Calculated properties

rev-vdW-DF2 predicts that the surface reaction TaI₅_ads + H_ads → TaI₄_ads + HI_ads on Al-terminated Al₃Ta(110) (remark: this method puts whole depositions too far uphill) has a reaction energy (each species adsorbed separately) of 0.03 eV.

r2SCAN+rVV10 gives the etch step SF4(g) → F (on 1 Ga) + SF3 (on 1 Ga and 1 N) (SF4 breaking its S-F bond) on unpassivated GaN(10-10) surface (simulation cell of 0.99 nm²) (remark: not checked against measurements) a reaction energy (from the separated reactants to the product) of -2.33 eV.

rev-vdW-DF2 gives the dissociation of adsorbed CH₃NH into adsorbed CH₂NH and H on Mo(111) (remark: not checked against measurements) a reaction energy (each species adsorbed separately) of -0.21 eV.

rev-vdW-DF2//r2SCAN+rVV10 predicts that the reaction Sn(NMe2)4 → Sn(NMe2)3* + NMe2* (dissociative adsorption) on uncovered TiN(100) surface (A = 1.16 nm² per surface cell) (remark: not checked against measurements) has a reaction energy (from the separated reactants to the product) of -3.16 eV and a reaction energy (from the separated reactants to the product, at the best site found) of -4.29 eV.

r2SCAN+rVV10 predicts that the reaction Ru(EtCp)2 → C14H17Ru* + H* (by C-H scission; Ru(EtCp)2 = bis(ethylcyclopentadienyl)ruthenium) at a full inhibitor layer of 1,3-dimethylimidazol-2-ylidene (bound by IMe → C5H7N2* + ½ H2; 3.4 per nm²), less one molecule per cell, on clean copper (111) surface (A = 1.48 nm² per cell) (remark: not checked against measurements) has a reaction energy (from the separated reactants to the adsorbed products) of 0.00 eV.

r2SCAN+rVV10 gives the reaction [C6H17N2Si]* + HfCl4 → Cl* + [C6H17N2Si]HfCl3* at a full inhibitor layer of bis(dimethylamino)dimethylsilane (bound by SiMe2(NMe2)2 → SiC6H17N2* + ½ H2; 1.9 per nm²) on bare Ru(0001) (1.57 nm² cell) (remark: not checked against measurements) a reaction energy (from the separated reactants to the adsorbed products) of -0.72 eV.

r2SCAN+rVV10 gives the reaction RuO4 → RuO3* + O* (with further changes of bonds, opening one of the surface's Si-Si bonds, with one of its O inserted into a bond of the surface) on H-passivated Si(100)-2×1 with each dimer atom bonded to one H (A = 1.18 nm² per cell) (remark: not checked against measurements; other bonds change too; the path was followed in a higher electronic state) a reaction energy (from the separated reactants to the adsorbed products) of -4.41 eV.

r2SCAN+rVV10//rev-vdW-DF2 gives the reaction CH2CCH* → CHCCH* + H* on Si-terminated IrSi(011) (axes b < a < c) (remark: not checked against measurements) a reaction energy (each species adsorbed separately) of 0.38 eV.